[DFT (PBEsol)] Sn2SeS3 [R-3m, No. 166], -2.4% biaxial strain in the (0001) plane: calculated Eg (direct) = 0.639 eV